C8H6Cl2O4 (Pnma), N on O's site, site 8d at 0.1 0.1 0.12, in equilibrium with the phases into which the crystal would decompose | r²SCAN+rVV10 with HSE06 band edges | E_form at the VBM (q = +1) 1.44 eV | E_form at the VBM (q = 0) 1.41 eV | E_form at the VBM (q = -1) 3.24 eV
wurtz-stannite Cu₂MgSiS₄, point defect F_{S}, at (0, 0.36, 0.89), Wyckoff 2a | r²SCAN with HSE06 band edges | zero-phonon line energy E_ZPL for capture of an electron by the defect with charge 0 1.82 eV | Franck–Condon relaxation energy on electron trapping by the 0 charge state 1.64 eV
6H hexagonal perovskite Ba₃Cr₂MoO₉(112̄0), 2 O termination above O, from the bulk band edges | r²SCAN+U | E_vac − E_CBM 3.6 eV
Ag₂CuSnSe₄(001) (I4̄, tetragonal), AgCu termination above 2 Se and, on the other side, 2 Se termination above AgSn | r²SCAN+rVV10 | γ_avg 0.54 J/m^2 | mean direction-averaged surface stress (tensile positive) 0.4 N/m
Sr₃Sc₂O₆ (I4/mmm, tetragonal), point defect Hᵢ | DD-RSH-CAM | (−/+) charge transition level above the VBM 3.56 eV | (−/+) charge transition level below the CBM 1.95 eV
Pr3AsS5Cl2 (Cc), (010) surface, ending in half a plane of S over 2 Cl, As, 3 Pr, half a plane of S and 3 S, from the bulk band edges | r2SCAN meta-GGA (remark: 4f levels left out) | E_vac − E_CBM 3.3 eV
HgIn₄As₄Se(101̄1) (R3m, rhombohedral), half a plane of As termination above In and Se and, on the other side, half a plane of As termination above Hg | r²SCAN+rVV10 | γ_avg 0.77 J/m^2 | mean direction-averaged surface stress (tensile positive) 0.7 N/m
NbRu (P4/mmm), (101) surface, ending in NbRu over NbRu | r2SCAN meta-GGA | γ_surf 2.0 J/m^2
RbBiCr4O14 (P21/c), O vacancy, site 4e at 0.13 0.22 0.87 | r²SCAN with HSE06 band edges (remark: further charges may be stable) | ZPL energy for hole capture by the +1 charge state 1.72 eV | reorganisation energy λ for hole capture by a centre of charge +1 0.69 eV | average phonon energy ⟨ħω⟩ for hole trapping at a defect of charge +1 79 meV | crossing-point barrier for nonradiative multiphonon hole capture by the center in charge state +1 0.38 eV | luminescence band maximum for radiative capture of a hole by the defect with charge +1 1.03 eV | emission bandwidth at 300 K for hole capture by a center of charge +1 0.58 eV
BaBiBS₄ (C2/m, monoclinic), point defect Bi_{Ba}, optimal growth conditions for forming the defect | r²SCAN with HSE06 band edges (remark: further charges may be stable; From another starting structure this defect rearranged the whole cell, so a lower form exists, its energies are upper limits, and its levels may be wrong) | ΔHf (EF = E_VBM + Eg/2) 0.06 eV
BiGeTe₃ (P3̄1m, trigonal), small electron polaron | r²SCAN+rVV10 (remark: no self-trapped carrier was found) | polaron self-trapping energy 0.00 eV
FeNb₃S₆(101̄1) (P6₃22, hexagonal), S termination above S, Nb, S, S, Nb, S, S, Nb, S and Fe | r2SCAN meta-GGA | work function Φ 5.1 eV